When the GeF6-pillared Mn(pyrazine)2 framework is calculated with r2SCAN-D4 geometry with van der Waals radii, the free diameter at the neck is 3.71 Å. We ran VASP (PBEsol) on GaAs, doped with 10^17.05 cm⁻³ Mg, grown at 800 °C with anion share 0.7 and found that its log10 of the holes per cm³ is 17.05, its acceptor level is 0.0202 eV, its log10 of the solubility per cm³ is 19.68 and its supersaturation is -0.770 eV. We ran DFT (r2SCAN) on Pr4Mg4H [P4/mmm] and found that its volume is 26.6 Å³ per atom. We ran DFT (r2SCAN) on the (0001) surface of LiRh [P-6m2, No. 187] (terminated at a different atomic plane) and found that its surface energy is 1.68 J/m². We ran r2SCAN+D4 on YGeCl5 [P21/m, No. 11] and found that its volume is 27.6 Å³ per atom. When Sr3H2(BH4)2F2 [P-1] is calculated with r2SCANh, the theoretical least direct gap is 4.27 eV and the density is 2.97 g/cm³. When Na16WMo7O32 [P-43m, No. 215] is calculated with DFT (r2SCAN), the formation energy is -2.25 eV per atom. We ran DFT (r2SCAN) on spinel Li2MoO4 and found that its electronic permittivity by r2SCAN is 3.30. When the (21-30) surface of Li4PtIn [P6/mmm] is calculated with DFT (r2SCAN), the work function is 3.28 eV. When BP containing 10^19.05 Be atoms/cm³, grown at 1100 °C and anion richness 1 (0 = anion-poor, 1 = anion-rich) is calculated with VASP (PBEsol), the log10 of the holes per cm³ is 18.97, the log10 of the compensating charge per cm³ is 15.46, the log10 of the solubility per cm³ is 18.76 and the supersaturation is 0.112 eV. When BaTh2RhIr2 [Cmcm, No. 63] is calculated with DFT (PBE), the net magnetic moment is 0.00 μB per atom. We ran r2SCAN+rVV10 on LuPt [Pm-3m] and found that its density is 15.80 g/cm³, its energy above competing phases is 32 meV/atom, its cohesive energy is 6.69 eV/atom and its states at Fermi level is 0.46 per eV per atom.